yttrium aluminum oxide YAl3O6 (space group C2/m, no. 12)
functional: HSE06@PBE
computed smallest direct gap: 6.163 eV

WMoSe2Te2, 2D sheet
functional: HSEsol
computed smallest direct gap: 1.685 eV

SiGe (space group P21/m, no. 11)
functional: hybrid DFT (HSE06)
computed smallest direct gap: 1.271 eV

Sn2S3Se (space group P3m1, no. 156)
functional: HSE06@PBE
computed smallest direct gap: 1.731 eV